First-principles data

formula, symmetry, theory, lattice constant a [Å], lattice constant b [Å], lattice constant c [Å]
TiVGe4, F222, r²SCAN, 4.933, 8.509, 8.651